Computed values

* Hf1 N1 Nb1 Zr2 (No. 123): DFT (r2SCAN) N 2p electron count per atom (filled states) 4.1, barycentre of the filled part of the N 2p band referenced to the Fermi energy -4.82 eV
* In2 P2 S6 (No. 7): r²SCAN+rVV10 In 5s electron count per atom (filled states) 1.4, occupied In 5s band centre relative to the VBM -3.93 eV, In 5p electron count per atom (filled states) 1.2, P 3p electron count per atom (filled states) 2.9, S 3p electron count per atom (filled states) 4.5, occupied S 3p band centre relative to the VBM -3.48 eV
* Al2 O12 Se4 Sr1 (No. 2): DFT (r2SCAN) Al 3p electron count per atom (filled states) 0.8, occupied Al 3p band centre relative to the VBM -4.98 eV, Se 4p electron count per atom (filled states) 2.1, occupied Se 4p band centre relative to the VBM -4.94 eV, O 2p electron count per atom (filled states) 5.0, occupied O 2p band centre relative to the VBM -2.80 eV
* Li3 Pa3 Se8 (No. 166): r²SCAN+rVV10 Pa 6d electron count per atom (filled states) 2.5, Pa 5f electron count per atom (filled states) 1.7, barycentre of the filled part of the Pa 5f band referenced to the Fermi energy -1.57 eV, Se 4p electron count per atom (filled states) 4.5, barycentre of the filled part of the Se 4p band referenced to the Fermi energy -3.04 eV
* Br6 Hg1 K2 Zn1 (No. 146): r²SCAN+rVV10 Br 4p electron count per atom (filled states) 5.6, occupied Br 4p band centre relative to the VBM -1.11 eV
* HfTi4Cu (P4/mmm): DFT (r2SCAN) Hf 5d electron count per atom (filled states) 3.3, barycentre of the filled part of the Hf 5d band referenced to the Fermi energy -1.55 eV, Ti 3d electron count per atom (filled states) 2.9, barycentre of the filled part of the Ti 3d band referenced to the Fermi energy -1.33 eV, Cu 3d electron count per atom (filled states) 9.7, barycentre of the filled part of the Cu 3d band referenced to the Fermi energy -3.60 eV
* Mg4 Sc5 Zr1 (No. 123): DFT (r2SCAN) Sc 3d electron count per atom (filled states) 2.0, barycentre of the filled part of the Sc 3d band referenced to the Fermi energy -0.91 eV, Zr 4d electron count per atom (filled states) 3.3, barycentre of the filled part of the Zr 4d band referenced to the Fermi energy -1.03 eV
* Al1 Ni12 Sb3 (No. 123): DFT (r2SCAN) Sb 5p electron count per atom (filled states) 3.5, barycentre of the filled part of the Sb 5p band referenced to the Fermi energy -5.58 eV
* C2 Ga1 Hf4 Se1 (No. 187): DFT (r2SCAN) C 2p electron count per atom (filled states) 3.3, barycentre of the filled part of the C 2p band referenced to the Fermi energy -3.74 eV, Se 4p electron count per atom (filled states) 4.5, barycentre of the filled part of the Se 4p band referenced to the Fermi energy -4.97 eV
* Au6 Ge2 Zn1 (No. 12): DFT (r2SCAN) Au 5d electron count per atom (filled states) 9.7, barycentre of the filled part of the Au 5d band referenced to the Fermi energy -4.68 eV, Zn 3d electron count per atom (filled states) 10, barycentre of the filled part of the Zn 3d band referenced to the Fermi energy -7.76 eV, Ge 4s electron count per atom (filled states) 1.8, barycentre of the filled part of the Ge 4s band referenced to the Fermi energy -8.35 eV
* La1 Pt5 (No. 191): DFT (r2SCAN) La 5d electron count per atom (filled states) 2.0, barycentre of the filled part of the La 5d band referenced to the Fermi energy -3.40 eV, La 4f electron count per atom (filled states) 0.2, barycentre of the filled part of the La 4f band referenced to the Fermi energy -2.18 eV, Pt 5d electron count per atom (filled states) 8.9, barycentre of the filled part of the Pt 5d band referenced to the Fermi energy -3.35 eV
* Bi3 Se1 Y4 (No. 65): r²SCAN+rVV10 Y 4d electron count per atom (filled states) 2.0, Bi 6s electron count per atom (filled states) 1.6, barycentre of the filled part of the Bi 6s band referenced to the Fermi energy -11.40 eV, Bi 6p electron count per atom (filled states) 3.9, barycentre of the filled part of the Bi 6p band referenced to the Fermi energy -2.85 eV, Se 4p electron count per atom (filled states) 4.7
* Cl1 Lu1 O1 (No. 166): r²SCAN+rVV10 Cl 3p electron count per atom (filled states) 5.4, occupied Cl 3p band centre relative to the VBM -1.67 eV
* Rh1 Y6 Zn5 (No. 65): DFT (r2SCAN) Y 4d electron count per atom (filled states) 2.4, barycentre of the filled part of the Y 4d band referenced to the Fermi energy -1.87 eV, Rh 4d electron count per atom (filled states) 8.4, barycentre of the filled part of the Rh 4d band referenced to the Fermi energy -2.44 eV, Zn 3d electron count per atom (filled states) 9.9, barycentre of the filled part of the Zn 3d band referenced to the Fermi energy -7.26 eV
* Co1 Rb2 Te2 (No. 72): r²SCAN+rVV10 Rb 4p electron count per atom (filled states) 6.0, occupied Rb 4p band centre relative to the VBM -11.28 eV, Co 3d electron count per atom (filled states) 7.6, occupied Co 3d band centre relative to the VBM -2.12 eV, Te 5s electron count per atom (filled states) 1.8, occupied Te 5s band centre relative to the VBM -10.09 eV
* Fe3 Ni1 O24 P6 Sn2 (No. 146): r²SCAN+U Ni 3d electron count per atom (filled states) 8.2, occupied Ni 3d band centre relative to the VBM -3.88 eV, Fe 3d electron count per atom (filled states) 5.8, occupied Fe 3d band centre relative to the VBM -6.24 eV, Sn 5s electron count per atom (filled states) 0.7, occupied Sn 5s band centre relative to the VBM -10.24 eV
* Fe1 Pd12 Sn3 (No. 123): DFT (r2SCAN) Sn 5p electron count per atom (filled states) 2.4, barycentre of the filled part of the Sn 5p band referenced to the Fermi energy -4.28 eV
* Ba2 Mg1 Pt4 Sb3 (No. 115): DFT (r2SCAN) Ba 5p electron count per atom (filled states) 6.0, barycentre of the filled part of the Ba 5p band referenced to the Fermi energy -13.51 eV, Pt 5d electron count per atom (filled states) 9.3, barycentre of the filled part of the Pt 5d band referenced to the Fermi energy -3.31 eV, Sb 5s electron count per atom (filled states) 1.7, barycentre of the filled part of the Sb 5s band referenced to the Fermi energy -9.97 eV
* HfNbCu2Sn4 (P4mm): DFT (r2SCAN) Sn 5s electron count per atom (filled states) 1.3, barycentre of the filled part of the Sn 5s band referenced to the Fermi energy -8.03 eV, Sn 5p electron count per atom (filled states) 2.8, barycentre of the filled part of the Sn 5p band referenced to the Fermi energy -3.57 eV
* Hf5 N8 Sc3 (No. 166): DFT (r2SCAN) Sc 3d electron count per atom (filled states) 1.6, barycentre of the filled part of the Sc 3d band referenced to the Fermi energy -4.19 eV, Hf 5d electron count per atom (filled states) 2.3, barycentre of the filled part of the Hf 5d band referenced to the Fermi energy -4.80 eV, N 2p electron count per atom (filled states) 4.2, barycentre of the filled part of the N 2p band referenced to the Fermi energy -5.31 eV
* Cl7 Cs1 Na2 Sn2 (No. 44): r²SCAN+rVV10 Cs 5p electron count per atom (filled states) 6.0, occupied Cs 5p band centre relative to the VBM -8.52 eV, Sn 5s electron count per atom (filled states) 1.9, occupied Sn 5s band centre relative to the VBM -5.48 eV, Sn 5p electron count per atom (filled states) 1.4, Cl 3p electron count per atom (filled states) 5.6
* Eu1 Pd2 Si2 (No. 139): DFT (r2SCAN) Eu 5d electron count per atom (filled states) 1.8, barycentre of the filled part of the Eu 5d band referenced to the Fermi energy -3.26 eV, Eu 4f electron count per atom (filled states) 6.7, barycentre of the filled part of the Eu 4f band referenced to the Fermi energy -0.37 eV, Pd 4d electron count per atom (filled states) 9.2, barycentre of the filled part of the Pd 4d band referenced to the Fermi energy -3.80 eV
* CrB-type YCo (No. 63): DFT (r2SCAN) Y 4d electron count per atom (filled states) 2.1, barycentre of the filled part of the Y 4d band referenced to the Fermi energy -1.80 eV, Co 3d electron count per atom (filled states) 7.9, barycentre of the filled part of the Co 3d band referenced to the Fermi energy -2.14 eV
* Au1 La2 Sb4 (No. 115): r²SCAN+rVV10 La 5d electron count per atom (filled states) 2.2, barycentre of the filled part of the La 5d band referenced to the Fermi energy -2.40 eV, La 4f electron count per atom (filled states) 0.2, barycentre of the filled part of the La 4f band referenced to the Fermi energy -1.35 eV, Au 5d electron count per atom (filled states) 9.6, barycentre of the filled part of the Au 5d band referenced to the Fermi energy -5.01 eV